r2SCAN+rVV10 predicts that monoclinic CdZn2Sn3N6 (C2, monoclinic) has a density of 6.73 g/cc, an energy relative to competing phases of 43 meV per atom and a crystal binding energy relative to isolated atoms of 3.70 eV/atom.